First-principles data

copper(I) oxide (Pn-3m) by r2SCAN → fixed-lattice dE_VBM/dT at 300 K -0.31 meV/K, zero-point renormalization of the valence band maximum at fixed lattice parameters -4 meV, valence band edge shift at 300 K (fixed lattice) -85 meV
BaMgSe2 (Cmcm) by r²SCAN+rVV10 (remark: has imaginary modes) → largest imaginary phonon frequency -34 cm^-1, maximum phonon frequency 352 cm^-1, highest zone-centre LO frequency 352 cm^-1
Zn4B6O12Se (I-43m) by r2SCAN → frequency of the most intense Raman mode 183 cm^-1, percent area of the most intense Raman band 29, absolute Raman efficiency of the dominant peak 13 ×10⁻⁹ per cm per sr, Raman efficiency summed over all modes 45 ×10⁻⁹ per cm per sr, average electronic permittivity ε_el 3.35
Sr6Ru3O14 (P3) by r2SCAN (remark: may be too low, without LO-TO splitting) → maximum phonon frequency 805 cm^-1
BaSr2(AsO4)2 (R-3m), n-type conduction by HSE06 with spin–orbit coupling → S at carrier concentration 1e+18 cm⁻³ and T = 300 K -377 μV K⁻¹, S at carrier concentration 1e+19 cm⁻³ and T = 300 K -189 μV K⁻¹, S at carrier concentration 1e+20 cm⁻³ and T = 300 K -57 μV K⁻¹
LaNiGe2 (Cmcm) by r2SCAN → temperature coefficient of resistivity at 300 K 0.36 % per K, 77 K resistivity 4.3 μΩ cm, resistivity of a 8 nm nanowire along the most favorable of the three axes at 300 K 35 μΩ cm, current-weighted average electron MFP ⟨ℓ⟩ at 300 K 6.5 nm, Drude relaxation time at 300 K 11 fs, electronic thermal conductivity from the Wiedemann–Franz law at 300 K 29 W/(m K)
CuIrSiS4 (Imma), at T = 300 K by r2SCAN → phonon frequency at which cumulative κ_lat reaches 50% of the total 56 cm^-1, phonon frequency at which cumulative κ_lat reaches 90% of the total 152 cm^-1
TlPt2S3 (P-3m1) by r2SCAN → Tl-projected mean phonon frequency 46 cm^-1, Pt-projected mean phonon frequency 126 cm^-1, S-projected mean phonon frequency 295 cm^-1